r²SCAN run on GeNNi2Sr2 (Immm, no. 71) finished: optical reflectivity R at 450 nm = 42 %, optical reflectivity R at 550 nm = 53 %, optical reflectivity R at 633 nm = 49 %, optical reflectivity R at 650 nm = 48 %
r2SCAN+rVV10 run on ordered Y2AsTe0.5Se0.5 (P2/m, no. 10) finished: optical reflectivity R at 450 nm = 28 %, optical reflectivity R at 550 nm = 23 %, optical reflectivity R at 633 nm = 15 %, optical reflectivity R at 650 nm = 13 %
r²SCAN run on Ce2EuF4S2 (I4/mmm, no. 139) finished: optical reflectivity R at 450 nm = 18 %, optical reflectivity R at 550 nm = 15 %, optical reflectivity R at 633 nm = 13 %, optical reflectivity R at 650 nm = 13 %
r²SCAN run on Pd3PtGe (C2/m) finished: optical reflectivity R at 450 nm = 53 %, optical reflectivity R at 550 nm = 57 %, optical reflectivity R at 633 nm = 62 %, optical reflectivity R at 650 nm = 63 %